amorphous WO3, reaction W-O + HF → W-F + H-O of one molecule with one W-O bond, at one 1.71 Å bond picked for a low transition state, with the attacked W bonded to 5 O, and the leaving O to 1 W
functional: rev-vdW-DF2 on r2SCAN+rVV10 geometries
remark: barely checked against measurements; a learned potential made the glass; its cells are open ones, with large voids; probably about 0.2 eV too low, to judge by coupled cluster on molecules; the search is unsure in glasses with a metal; the attacked bond doesn't fully break; a higher saddle may lie on the way
reaction barrier measured from the free molecule and the empty glass: -0.36 eV
ΔE‡ relative to the molecule's lowest minimum beside the bond: 0.05 eV

AlAs (space group F-43m), under a constant hydrostatic pressure of 8 GPa, in tension along [100], other stresses relaxed, stress and strain counted from the hydrostatic state
functional: r2SCAN meta-GGA
true axial stress σt under 1% tensile strain: 0.83 GPa
true axial stress σt under 2.5% tensile strain: 2.15 GPa
true axial stress σt under 5% tensile strain: 4.60 GPa
true axial stress σt under 7.5% tensile strain: 7.28 GPa
true axial stress σt under 10% tensile strain: 10.2 GPa
true axial stress σt under 12.5% tensile strain: 13.2 GPa

Br-covered Rh(100) at a coverage of 3.5 Br atoms/nm², starting from the clean surface, reaction 1/2 Br2(g) → Br(surface), 1.15 nm² surface cell
functional: RPBE//r2SCAN+rVV10
remark: r2SCAN+rVV10 missed its lab check
average ΔE of reaction over the coverage range from zero to the present coverage: -1.82 eV
mean energy change of the reaction on going from 0.9 nm⁻² to this coverage: -1.80 eV

zircon (ZrSiO4), ruthenium substituting for zirconium (RuZr)
functional: r2SCAN meta-GGA
Q_Bader(Ru), q = +2: 2.27 e
Q_Bader(Ru), q = +1: 2.21 e
Q_Bader(Ru), q = -1: 1.89 e
Q_Bader(Ru), q = -4: 0.31 e

amorphous In-Ga oxide (In:Ga = 2:1), In atom (neighbours O at 2.08, 2.10, 2.13, 2.19, 2.35 and 2.36 Å; nearest metal Ga at 3.16 Å), defect-free, quenched sample 4
functional: r2SCAN meta-GGA
remark: not checked against measurements; a learned potential made the glass
initial-state In 1s core-level shift (CLS) from the mean In binding energy in the defect-free film: -0.25 eV

exchange reaction AlH(CH3)Cl(g) + SiH4(g) → AlH2Cl(g) + SiH3CH3(g)
functional: CCSD(T)//ωB97X-D3(BJ)
remark: not checked against measurements
H(TS) − H(separated reactants) at 298 K on the singlet (S = 0) surface: 103.3 kJ mol⁻¹

initially bare α-Al2O3(0001), then modified (O replaced by 2 Cl: 2.9 per nm²), recoil ejection of AlCl from the surface, kick along the outward normal to the group fragment of 1 Al and 1 Cl as a whole with ligands that it shared with its neighbours, which has 3 Al-O and 1 Cl-Al bonds to the surface and whose Al lies 2.31 Å below the highest atom, 1.37 nm² cell at 0 K, one trajectory after a recoil of 22.56 eV
functional: r2SCAN molecular dynamics
rise of the fragment of 1 Al and 1 Cl (at 6.5 fs): 0.53 Å
rise of the fragment of 1 Al and 1 Cl (at 13.23 fs): 1.04 Å
rise of the fragment of 1 Al and 1 Cl (at 20.39 fs): 1.52 Å
rise of the fragment of 1 Al and 1 Cl (at 29.53 fs): 2.05 Å
rise of the fragment of 1 Al and 1 Cl (at 39.61 fs): 2.56 Å
rise of the fragment of 1 Al and 1 Cl (at 50.59 fs): 3.07 Å

C grain-boundary diffusion in fcc Ir along the Σ5 (210)[001] symmetric tilt boundary
functional: RPBE
remark: the same calculation in r2SCAN missed its lab check
Q ∥ [001] (incl. any defect formation): 0.79 eV
Q ∥ [1-20] (incl. any defect formation): 1.32 eV
activation energy difference relative to bulk diffusion, along the easiest direction: -0.69 eV
Qgb − Qv + E_seg (minimum over directions, E_seg < 0 for segregation): -2.22 eV

gaseous MgCp, name: (cyclopentadienyl)magnesium
functional: binary-encounter-Bethe (BEB) theory on G0W0 levels//ωB97X-D3(BJ)
remark: not checked against measurements
50 eV total electron ionisation (EI) cross-section: 15.1 Å²
70 eV total electron ionisation (EI) cross-section: 15.4 Å²
100 eV total electron ionisation (EI) cross-section: 14.5 Å²
200 eV total electron ionisation (EI) cross-section: 11.0 Å²
500 eV total electron ionisation (EI) cross-section: 6.27 Å²
1000 eV total electron ionisation (EI) cross-section: 3.76 Å²

reaction Cu(dmap)2* → Cu(dmap)* + dmap* on Al-terminated θ-CuAl2(001) precovered with 16.4 H per nm², 1.83 nm² cell, dmap: 1-dimethylamino-2-propoxide
functional: r2SCAN+rVV10//rev-vdW-DF2
remark: the same calculation in rev-vdW-DF2 missed its lab check on clean surfaces' barriers; the surface itself rearranges; the layer rearranges into a higher form than its reference, and a lower one may exist; may include a further rebuilding of the surface; the clean surface's value is doubtful; it binds differently on the clean surface
TS energy shift, covered minus clean surface, gas-referenced: 1.01 eV

a-GaZnO (Ga:Zn = 1:1), Ga atom (bonded to 4 O; 3.78 Å from the defect) at an O vacancy (charge 0; the missing O was bonded to 1 Ga and 3 Zn; nearest metals Zn at 1.5 Å, Zn at 1.6 Å, Zn at 1.9 Å, Ga at 1.9 Å and Zn at 3.7 Å)
functional: LAK on r2SCAN geometries
remark: such values missed their lab check; a learned potential made the glass
C_Q(⁷¹Ga): -12.6 MHz

bare Ta(110) surface, band of the bend of CH bonded to two C and two Ta (mixed with the C-C stretch of CH bonded to two C and two Ta; the 3rd highest in wavenumber of 9 such; one mode per cell) at the reacting site after the step RuCp2 → Ru(C5H5)* + C5H5*, cell area 1.2 nm²
functional: r2SCAN+rVV10
remark: not checked against measurements; the product may have lower forms
infrared intensity per cell for polarization perpendicular to the surface: 0.3 km/mol

cubic C (space group Fd-3m, cubic), substitutional zirconium dopant (ZrC), total magnetization (μB): 1 for q = +1, 0 for q = 0
functional: HSE06 hybrid DFT
remark: from an extrapolated curve; such barriers missed their lab check, and real ones can be far lower
ΔEb for hole capture, q = 0 (classical, from potential energy curves along the configuration coordinate): 0.05 eV

quartz (SiO2) (space group P3221, trigonal), defect pair of magnesium substituting for silicon and interstitial lithium (Mg_Si–Li_i), spin state with total moment 1 μB for defect charge +2 and 2 μB for defect charge +1, metastable form of the defect at charge +1
functional: HISS + one-dimensional multiphonon theory with HSE06 coupling
remark: it has rearranged away from the named sites; the same atoms are lower as another defect; a lower electronic state was found; one vibration describes it poorly; from an extrapolated curve; other routes probably dominate; such values missed their lab check badly, and real capture can be far faster
electron capture cross section by direct multiphonon emission at 300 K for the defect in charge state +2: 4.3e-16 cm²

short-circuited Pt/o-Hf0.5Zr0.5O2/Pt heterostructure (polar Pca2_1 phase, all layers (111)-oriented), 6 cation planes thick, ordered alloy, fcc Pt strained to fit the film, abrupt single-domain model, polarization counted from cubic fluorite, with 1/2 N added for each outermost cation at its top interface, polarized away from the top interface
functional: PBEsol with a finer k-mesh on r2SCAN+rVV10 geometries
remark: the same calculation in HSE06 missed its lab check; an electrode reconstructed
n-type SBH (polarization away from the interface): 2.53 eV
n-type SBH (polarization into the interface): 2.12 eV
hole Schottky barrier height with polarization pointing away from the interface: 1.46 eV
hole barrier Φh at the interface with positive bound polarization charge: 1.86 eV

hydroxylated rutile SnO2(110) with terminal OH at 4.7 nm⁻² and bridging OH at 4.7 nm⁻², reaction O-H* + Ti(NMe2)4 → O-Ti(NMe2)3* + HNMe2 (first ligand exchange), 1.29 nm² surface cell
functional: r2SCAN+rVV10
remark: this method missed its lab check on barriers; no saddle was found; sensitive to the slab's thickness; the barrier from the intact adsorbed state is unknown
ΔE‡ (from the start of the path): 0.00 eV

one N atom on free-standing graphene with a divacancy whose 4 rim atoms each carry one H
functional: r2SCAN+rVV10
remark: r2SCAN+rVV10 missed the one such barrier measured
transition-state energy ETS for penetration (isolated-atom reference): -0.04 eV
energy of the penetration transition state referenced to ½ N2: 4.73 eV
saddle-point energy for passage through the sheet, relative to the pristine-sheet adatom: 0.41 eV

Si, defect pair of a substitutional tin dopant and a substitutional zinc dopant (SnSi–ZnSi), energetically preferred configuration in each charge state
functional: HSE06 hybrid DFT
remark: a charge isn't stable at this strain
(-1/-2) transition level above the valence band maximum under -2% biaxial (001) in-plane strain, for the lowest-energy orientation: 0.892 eV
(-1/-2) transition level above the valence band maximum under +2% biaxial (001) in-plane strain, for the lowest-energy orientation: 0.805 eV

Ta at the CSL interface of Mo(110) with two graphene layers, one solute atom per 1.12 nm², matched at 16:22 surface cells, rotated by 6.2°, graphene strained by -0.1% and -2.6%
functional: r2SCAN+rVV10
remark: not checked against measurements; an idealized interface, with no sites tried inside the graphene
free-surface segregation energy from a substitutional site in bulk Mo (negative if bound) (solute on the graphene fracture surface): 7.17 eV

reactant complex of the gas-phase abstraction Cu(P(CH3)3)Cp + NH2 → Cu(P(CH2)(CH3)2)Cp + NH3, multiplicity: doublet
functional: ωB97M-V//ωB97X-D3(BJ)
remark: not checked against measurements
enthalpy minus the summed enthalpies of the isolated reactants, all at 298 K: -86.5 kJ mol⁻¹

a-In–Ga–Zn–O with cation ratio In:Ga:Zn = 2:1:3, O atom (neighbours Zn at 1.87 Å (which has 3 O), Zn at 1.98 Å (4 O), Zn at 2.04 Å (4 O), Zn at 2.07 Å (5 O); 2.93 Å from the defect) at an O vacancy (charge +2; the missing O was bonded to 2 Ga and 1 Zn; nearest metals Ga at 1.4 Å, Zn at 2.2 Å, Ga at 2.5 Å, Zn at 2.7 Å and Zn at 2.8 Å)
functional: r2SCAN with half a core hole
remark: such values missed their lab check; a learned potential made the glass; includes a lasting rearrangement of the glass
change in oxygen K-edge X-ray absorption onset energy from that of the same atom without the defect: 0.08 eV
O K-edge XAS spectral centroid relative to that of the same atom in the absence of the defect: -0.33 eV

the reaction HfF4* + H* → HfF3* + HF* on Hf/N-terminated HfN(100)
functional: harmonic transition-state theory on RPBE//rev-vdW-DF2
remark: a lower path, on which other bonds change too, may exist; freeing the products takes more than this barrier; a lower minimum lies just before the saddle; only an estimate, as no saddle converged; a reactant or product has no intact minimum
lg(kf/s⁻¹) at 200 °C, site-normalised, unit coverages: -14.5
lg(kf/s⁻¹) at 300 °C, site-normalised, unit coverages: -9.5
lg(kf/s⁻¹) at 400 °C, site-normalised, unit coverages: -6.0

Mo (space group Im-3m), cleavage through a sheet of Al on Mo sites in the (100) plane, 2.52 Al per nm² or 1 per 4 primitive cells of the plane, neutral cell, cut between atomic planes 1.58 Å apart
functional: r2SCAN meta-GGA
remark: r2SCAN probably overstates the clean faces' magnetism
maximum local magnetic moment at a rigid opening of 2.2 Å: 0.57 μ_B
largest magnetic moment on any atom after complete rigid separation: 0.95 μ_B

Ru(0001)-(2×2)-O (hcp hollow, 1/4 ML), band of the Al-C stretch of CH3 bonded to Al and Ru (mixed with the symmetric Ru-O stretch of O bonded to Al and three Ru; Al-C stretch of CH3 bonded to Al; the lower in wavenumber of 2 such; one mode per cell) at the reacting site after the step AlMe3 → AlMe2* + Me*, cell area 1.0 nm²
functional: rev-vdW-DF2
remark: the product may have lower forms
mean bond distance of the stretching bonds: 2.004 Å